crystal, symmetry, system, theory, remark, result, observed
CsAuAl2Br8, R-3, -, r2SCAN+rVV10, -, field gradient Vzz (Au) -1.66 ×10²¹ V/m²; field gradient's asymmetry (Au) 0.00, -
MgRu2O6, P4_2/mnm, -, r2SCAN + spin-orbit coupling, -, "orbital moments (spins along c, Ru) -0.013 μB; orbital moments (spins along a, Ru) -0.011 μB", -
NbFe2B4, Immm, -, r2SCAN + spin-orbit coupling, -, "orbital moments (spins along [0 1 −0.08], Fe) 0.052 μB; orbital moments (spins along a, Fe) 0.038 μB", -
Y6BiS4, Cmcm, -, r²SCAN, -, electrons outside the atoms per formula unit 0.20, -
La2IrAuZn4, Amm2, Au-197 Mossbauer data, r²SCAN, -, quadrupole splitting (Au) 3.07 mm/s; field gradient Vzz (Au) 29.0 ×10²¹ V/m²; field gradient's asymmetry (Au) 0.04, -
GdYCr2O8, I-4m2, -, r2SCAN+U shifted to the HSE06 gap, -, refractive index at 589 nm (across c) 2.42; refractive index at 589 nm (along c) 2.47, -
CaPtGa, Pnma, -, r²SCAN, -, lowest plasmon 12.12 eV; width of hyperbolic range 0.00 eV, -
AuBr, P42/ncm, electrons, r2SCAN + spin-orbit coupling, -, highest power factor over relaxation time (900 K) 69 ×10¹⁰ W/(m K² s), -
Bi2O2(SO4), C2/c, "C-on-O substitution (CO), site 8f at 0.09 0.36 0.78", r2SCAN with HSE06 band edges, further charges may be stable, zero phonon line (electron capture at charge -1) 2.05 eV; relaxation energy (electron capture at charge -1) 1.04 eV; mean phonon energy (electron capture at charge -1) 59 meV; lower bound on the Huang Rhys factor (electron capture at charge -1) 17.6; classical barrier to nonradiative capture (electron capture at charge -1) 0.24 eV; emission peak if radiative (electron capture at charge -1) 1.01 eV, -
KCu2(SO4)2(OH)2, C2/m, -, r²SCAN, -, net magnetic moment 0.1 μB per atom, -
barium orthogermanate, P2_1/c, "O self-interstitial (O_i), in the growth that favours it most", r2SCAN with HSE06 band edges, -, formation energy with Fermi level at valence band top (charge +2) 0.42 eV, -
Rb2TcI4Cl2, C2/m, -, r2SCAN + spin-orbit coupling, -, "orbital moments (spins along [1 0 0.82], Tc) 0.118 μB; orbital moments (spins along [0 1 0.01], Tc) 0.024 μB; orbital moments (spins along [0 1 0.01], Cl) 0.005 μB", -
HfZrPt4Zn2, P4/mmm, -, r²SCAN, -, field gradient Vzz (Hf) -4.26 ×10²¹ V/m²; quadrupole coupling size (Hf) 347 MHz; highest NQR line (Hf) 74.3 MHz, -
LaCeZn2As2O2, P4mm, -, r²SCAN, -, energy above hull 0.0 meV/atom; states at Fermi level 0.04 per eV per atom; unenhanced Sommerfeld coefficient 0.72 mJ/(mol K²), -
B6P, R-3m, P vacancy, HSE, -, transition level above valence band (+1/0) 1.12 eV; transition level below conduction band (+1/0) 2.10 eV; transition level above valence band (0/-1) 1.28 eV; transition level below conduction band (0/-1) 1.93 eV; transition level above valence band (-1/-2) 2.58 eV; transition level below conduction band (-1/-2) 0.63 eV, -
K3Co2F7, C2, at 300 K, r2SCAN+U, -, lattice thermal conductivity within one 100 nm grain (a) 1.2 W/(m K); lattice thermal conductivity within one 100 nm grain (b) 2.2 W/(m K); lattice thermal conductivity within one 100 nm grain (c) 2.2 W/(m K), -
LaNiIrGa2, I-4m2, 193Ir Mössbauer spectrum, r²SCAN, -, quadrupole splitting (Ir) -0.62 mm/s; field gradient Vzz (Ir) -4.04 ×10²¹ V/m²; field gradient's asymmetry (Ir) 0.00, -
Ba2TaO4, C2/m, -, r2SCAN+rVV10, -, "electrons per atom (filled shells, Ba 5p) 5.9; band centre from the Fermi level (filled shells, Ba 5p) -14.80 eV; electrons per atom (filled shells, Ta 5d) 2.5; band centre from the Fermi level (filled shells, Ta 5d) -7.05 eV; electrons per atom (filled shells, O 2p) 5.0; band centre from the Fermi level (filled shells, O 2p) -5.73 eV", -
Hf2FeIr2CuGa2, P-4m2, -, r2SCAN + spin-orbit coupling, -, "orbital moments (spins along c, Fe) 0.076 μB", -
ZrIrIn5, P4/mmm, Ir-193 Mossbauer data, r²SCAN, -, quadrupole splitting (Ir) 0.97 mm/s; field gradient Vzz (Ir) 6.31 ×10²¹ V/m²; field gradient's asymmetry (Ir) 0.00, -
CrPd9Sb2, P4/mmm, -, r2SCAN + spin-orbit coupling, -, "orbital moments (spins along c, Cr) 0.007 μB; orbital moments (spins along a, Cr) 0.009 μB", -
K2UO4, I4/mmm, Co on U's site, r2SCAN with HSE06 band edges, -, transition level above valence band (+2/+1) 0.79 eV, -
NbP(001)/Cs2PtC2(11-20), -, -, r2SCAN+rVV10 with HSE06 band edges, this method failed a lab check: a barrier's change between two metals on one substrate, electron barrier 0.90 eV; hole barrier 0.61 eV, -
Zr5Pb3 deposited on AlGaAs2(110), -, -, r2SCAN with HSE06 band edges, this method failed its lab check, electron barrier 0.62 eV; hole barrier 1.12 eV, -
LaYZn2As2O2, P4mm, "Gd on La's site, in the growth that favours it most", r2SCAN with HSE06 band edges, -, formation energy with Fermi level at valence band top (charge 0) -0.07 eV, -
delafossite cuprous ferrite, R-3m, -, HSE06+D3, -, spin moment of Fe 4.04 μB, "ordered moment 4.4 μB (delafosite, for Fe)"
amorphous BaO on GaN, -, -, r²SCAN, a learned potential made the glass, insulator density 5.281 g/cm³; insulator's optical permittivity 3.736, -
FeRu6P4, P-6m2, -, r2SCAN + spin-orbit coupling, -, magnetic anisotropy constant -0.60 MJ/m³; magnetic anisotropy energy -0.55 meV per magnetic atom, -
NbN deposited on β-Ga2O3(-201), -, -, r²SCAN, -, interface energy 1.08 J/m², -
Ti4Mn3Au, P4/mmm, Au-197 Mossbauer data, r²SCAN, -, quadrupole splitting (Au) -1.93 mm/s; field gradient Vzz (Au) -18.2 ×10²¹ V/m²; field gradient's asymmetry (Au) 0.00, -
LaYCu2O2Te2, P4mm, -, r2SCAN + spin-orbit coupling, -, undoped Seebeck coefficient with scattering by density of states (600 K) 663 μV/K, -
BaAuSe3, P2_1/m, conduction electrons, HSE06 + spin-orbit coupling, -, Seebeck coefficient at 600 K (doping 1e+18 per cm³) 0 μV/K; Seebeck coefficient at 600 K (doping 1e+19 per cm³) 0 μV/K, -